[DFT (r2SCAN)] Na₃YbSi₂O₇ (P6₃/m, no. 176): net spin moment = 0.00 μ_B/atom